{"compound": "BaCaAg2As2", "space_group": "P-3m1", "method": "PET-OMat-S (machine-learned potential)", "remark": "without LO-TO splitting", "maximum zone-center phonon frequency (no LO-TO splitting) [cm^-1]": 184}